r²SCAN+SOC predicts that CuInZrSe2S [Cmcm, orthorhombic] (remark: The undoped crystal's own electrons and holes change the coefficient by 10 μV/K or more up to 10¹⁸ per cm³ at 600 K and up to 10¹⁹ at 900 K, and the second set's often at heavier doping and lower temperature too. Those values hang on the gap, and on giving electrons and holes the same relaxation time. r2SCAN usually makes a gap too narrow. HSE06 gives these bands a gap of 0.79 eV) has a undoped Seebeck coefficient (900 K) of 7 μV/K.
r²SCAN+SOC predicts that BaCaGe [Pnma] (remark: The undoped crystal's own electrons and holes change the coefficient by 10 μV/K or more up to 10¹⁹ per cm³ at 600 K and up to 10²⁰ at 900 K, and the second set's often at heavier doping and lower temperature too. Those values, of which some even have their sign reversed, hang on the gap, and on giving electrons and holes the same relaxation time. r2SCAN usually makes a gap too narrow. HSE06 gives these bands a gap of 0.68 eV) has a undoped Seebeck coefficient (a, 600 K) of -69 μV/K and a undoped Seebeck coefficient (a, 900 K) of -74 μV/K.
r²SCAN+SOC gives arsenic triselenide [P-3m1, trigonal] (remark: The undoped crystal's own electrons and holes change the coefficient by 10 μV/K or more up to 10¹⁸ per cm³ at 600 K and up to 10¹⁹ at 900 K, and the second set's often at heavier doping and lower temperature too. Those values, of which some even have their sign reversed, hang on the gap, and on giving electrons and holes the same relaxation time. r2SCAN usually makes a gap too narrow. HSE06 gives these bands a gap of 0.83 eV) a undoped Seebeck coefficient (a, 300 K) of -622 μV/K and a undoped Seebeck coefficient (c, 300 K) of 349 μV/K.
r²SCAN+SOC predicts that BiInTe [Pnma, orthorhombic] (remark: The undoped crystal's own electrons and holes change the coefficient by 10 μV/K or more up to 10¹⁹ per cm³ at 600 K and up to 10²⁰ at 900 K, and the second set's often at heavier doping and lower temperature too. Those values, of which some even have their sign reversed, hang on the gap, and on giving electrons and holes the same relaxation time. r2SCAN usually makes a gap too narrow. HSE06 gives these bands a gap of 0.37 eV) has a undoped Seebeck coefficient (b, 900 K) of 4 μV/K.
r²SCAN+SOC gives BaCu2P4 [Fddd] (remark: The undoped crystal's own electrons and holes change the coefficient by 10 μV/K or more up to 10²¹ per cm³ at 300 K, up to 10²¹ at 600 K and up to 10²¹ at 900 K, and the second set's often at heavier doping and lower temperature too. Those values, of which some even have their sign reversed, hang on the overlap, and on giving electrons and holes the same relaxation time. r2SCAN can close a real gap. HSE06 gives these bands no gap) a undoped Seebeck coefficient (b, 300 K) of -1 μV/K and a undoped Seebeck coefficient (b, 600 K) of 5 μV/K.
HSE06+SOC gives 3R-calcium digermanide [R-3m, rhombohedral] a undoped Seebeck coefficient (300 K) of -23 μV/K, a undoped Seebeck coefficient (600 K) of -39 μV/K and a undoped Seebeck coefficient (900 K) of -48 μV/K.
HSE06+SOC predicts that Bi2GeSe4 [R-3m] has a undoped Seebeck coefficient (c, 300 K) of -3 μV/K.
r²SCAN+SOC gives BaP10 [Cmc2_1, orthorhombic] a undoped Seebeck coefficient (a, 900 K) of -16 μV/K and a undoped Seebeck coefficient (c, 900 K) of -55 μV/K.
r²SCAN+SOC gives 2H ε-gallium selenide a undoped Seebeck coefficient (600 K) of -125 μV/K and a undoped Seebeck coefficient (900 K) of -94 μV/K.
r²SCAN+SOC predicts that CdGa4As4Se [R3m, rhombohedral] (remark: The undoped crystal's own electrons and holes change the coefficient by 10 μV/K or more up to 10¹⁸ per cm³ at 900 K, and the second set's often at heavier doping and lower temperature too. Those values hang on the gap, and on giving electrons and holes the same relaxation time. r2SCAN usually makes a gap too narrow. HSE06 gives these bands a gap of 1.04 eV) has a undoped Seebeck coefficient (300 K) of -810 μV/K.
HSE06+SOC gives Re2SbO6 [C2/c, monoclinic] a undoped Seebeck coefficient (best conducting, 300 K) of 0 μV/K and a undoped Seebeck coefficient (second, 900 K) of -12 μV/K.
r²SCAN+SOC predicts that Ba2PdF6 [Cmce, orthorhombic] (remark: The holes are so heavy that they may hop rather than move in bands, which the calculation assumes) has a undoped Seebeck coefficient (b, 900 K) of -14 μV/K and a undoped Seebeck coefficient (c, 900 K) of -95 μV/K.
HSE06+SOC gives HgGeSe [P3m1, trigonal] a undoped Seebeck coefficient (a, 300 K) of -440 μV/K and a undoped Seebeck coefficient (c, 300 K) of 264 μV/K.
r²SCAN+SOC predicts that KSmTe2 [R-3m] has a undoped Seebeck coefficient (a, 600 K) of 88 μV/K.
r²SCAN+SOC predicts that Be2Si2As3P [C2] has a undoped Seebeck coefficient (600 K) of 10 μV/K.
HSE06+SOC gives half-Heusler TiPtSn a undoped Seebeck coefficient (600 K) of 6 μV/K and a undoped Seebeck coefficient (900 K) of 17 μV/K.
r²SCAN+SOC gives Hg4CdS5 [P3m1, trigonal] (remark: The undoped crystal's own electrons and holes change the coefficient by 10 μV/K or more up to 10¹⁹ per cm³ at 300 K, up to 10²⁰ at 600 K and up to 10²⁰ at 900 K, and the second set's often at heavier doping and lower temperature too. Those values, of which some even have their sign reversed, hang on the gap, and on giving electrons and holes the same relaxation time. r2SCAN usually makes a gap too narrow) a undoped Seebeck coefficient (c, 300 K) of -167 μV/K, a undoped Seebeck coefficient (c, 600 K) of -132 μV/K and a undoped Seebeck coefficient (c, 900 K) of -101 μV/K.
HSE06+SOC predicts that LaBi3S6 [P2_1/m, monoclinic] has a undoped Seebeck coefficient (600 K) of -192 μV/K.
HSE06+SOC predicts that AsTeSe3 [P2_1/m, monoclinic] has a undoped Seebeck coefficient (third, 300 K) of 1 μV/K, a undoped Seebeck coefficient (third, 600 K) of 2 μV/K and a undoped Seebeck coefficient (third, 900 K) of 6 μV/K.
r²SCAN+SOC predicts that AgCu(BF4)2 [P-3m1, trigonal] (remark: The undoped crystal's own electrons and holes change the coefficient by 10 μV/K or more up to 10¹⁹ per cm³ at 600 K and up to 10²⁰ at 900 K, and the second set's often at heavier doping and lower temperature too. Those values, of which some even have their sign reversed, hang on the gap, and on giving electrons and holes the same relaxation time. r2SCAN usually makes a gap too narrow. HSE06 gives these bands a gap of 3.28 eV; The holes are so heavy that they may hop rather than move in bands, which the calculation assumes) has a undoped Seebeck coefficient (600 K) of -890 μV/K.
r²SCAN+SOC gives Bi2Ge2S5 [P-3m1, trigonal] (remark: The undoped crystal's own electrons and holes change the coefficient by 10 μV/K or more up to 10¹⁹ per cm³ at 600 K and up to 10²⁰ at 900 K, and the second set's often at heavier doping and lower temperature too. Those values hang on the gap, and on giving electrons and holes the same relaxation time. r2SCAN usually makes a gap too narrow. HSE06 gives these bands a gap of 0.62 eV) a undoped Seebeck coefficient (300 K) of 84 μV/K.
HSE06+SOC gives Bi4Te5S [Cm] a undoped Seebeck coefficient (600 K) of -12 μV/K and a undoped Seebeck coefficient (900 K) of -7 μV/K.
HSE06+SOC predicts that Ca4Ni3C5 [C2/m, monoclinic] has a undoped Seebeck coefficient (300 K) of 0 μV/K.
r²SCAN+SOC gives Zr2N2S [P6_3/mmc, hexagonal] (remark: The undoped crystal's own electrons and holes change the coefficient by 10 μV/K or more up to 10¹⁸ per cm³ at 900 K, and the second set's often at heavier doping and lower temperature too. Those values hang on the gap, and on giving electrons and holes the same relaxation time. r2SCAN usually makes a gap too narrow. HSE06 gives these bands a gap of 1.43 eV) a undoped Seebeck coefficient (900 K) of -99 μV/K.